DFT results

gas-phase reaction CoCp(CO)(PF3) → CoCp(CO) + PF3; PBE0-D3(BJ); d(Co-P) to the leaving ligand in the reactant 2.012 Å; overall Wiberg-Mayer bond order between the leaving ligand and the rest of the complex 0.84; relaxed bond stiffness (inverse compliance) of the bond being cleaved 280 N/m; q_Bader(LG), reactant (LG = leaving group) -0.01 e; electronic dissociation energy to unrelaxed fragments 151 kJ/mol